DFT results

| Formula | Case | Method | Result |
|---|---|---|---|
| second transition state in the aqueous oxidation of the Si-H bond of Si(OSiH3)(SiH3)2-H (a cluster model of silicon's native oxide) by H2O2 with F⁻ | 3 further explicit waters, etchant at 1 mol/L, its parts already together, multistep oxidation; at this point: H-O forms, Si-H breaks, O-O breaks and H transfer | ωB97M-V/SMD//B3LYP-D4 | WBI(Si–H_leaving) 0.52; net atomic charge of the silicon centre from intrinsic atomic orbitals 0.85 e; IAO charge q(H) of the leaving atom -0.17 e |
| intermediate in the aqueous cleavage of the Si-H bond of SiH-H on an edge of a ten-atom cage cut from silicon and capped with H, as on a (100) face (a cluster model of silicon) by water (helped by NH3) | 3 further explicit waters, etchant at 1 mol/L, associative path; at this point: adduct | ωB97M-V/SMD//B3LYP-D4 | WBI(Si–H_leaving) 0.90; net atomic charge of the silicon centre from intrinsic atomic orbitals 0.61 e; IAO charge q(H) of the leaving atom -0.16 e; Wiberg bond order (WBO) of the new silicon–oxygen bond 0.43 |
| intermediate in the aqueous cleavage of the Si-H bond of Si(SiH3)3-H (a cluster model of silicon) by OH⁻ | 4 further explicit waters, etchant at 1 mol/L, associative path; at this point: adduct | ωB97M-V/SMD//B3LYP-D4 | WBI(Si–H_leaving) 0.68; net atomic charge of the silicon centre from intrinsic atomic orbitals 0.26 e; IAO charge q(H) of the leaving atom -0.29 e; Wiberg bond order (WBO) of the new silicon–oxygen bond 0.35 |
| the intermediate in the aqueous oxidation of the Si-H bond of SiF3-H by H2O2 with HF | 3 further explicit waters, etchant at 1 mol/L, its parts already together, multistep oxidation; at this point: adduct | ωB97M-V/SMD//B3LYP-D4 | WBI(Si–H_leaving) 0.81; net atomic charge of the silicon centre from intrinsic atomic orbitals 1.79 e; IAO charge q(H) of the leaving atom -0.24 e; Wiberg bond order (WBO) of the new silicon–oxygen bond 0.49 |
| first intermediate in the aqueous cleavage of the Si-H bond of SiH2(NH2)-H (a cluster model of hydrogen-rich nitride or polysilazane) by HF | 3 further explicit waters, etchant at 1 mol/L, associative path; at this point: adduct | ωB97M-V/SMD//B3LYP-D4 | WBI(Si–H_leaving) 0.91; net atomic charge of the silicon centre from intrinsic atomic orbitals 1.01 e; IAO charge q(H) of the leaving atom -0.19 e; Wiberg bond order (WBO) of the new silicon–fluorine bond 0.42 |
| second transition state in the aqueous cleavage of the Si-H bond of Si-H on the dimer of a nine-atom cage cut from Si(100) and capped with H (a cluster model of silicon) by F⁻ with NH4⁺ | 3 further explicit waters, etchant at 1 mol/L, its parts already together, associative path; at this point: Si-H breaks and H transfer | ωB97M-V/SMD//B3LYP-D4 | WBI(Si–H_leaving) 0.07; net atomic charge of the silicon centre from intrinsic atomic orbitals 0.60 e; IAO charge q(H) of the leaving atom -0.38 e |
| second transition state in the aqueous oxidation of the Si-H bond of Si(GeH3)3-H (a cluster model of SiGe) by H2O2 with F⁻ | 3 further explicit waters, etchant at 1 mol/L, its parts already together, multistep oxidation; at this point: H-O forms, Si-H breaks, O-O breaks and H transfer | ωB97M-V/SMD//B3LYP-D4 | WBI(Si–H_leaving) 0.59; net atomic charge of the silicon centre from intrinsic atomic orbitals 0.51 e; IAO charge q(H) of the leaving atom -0.21 e |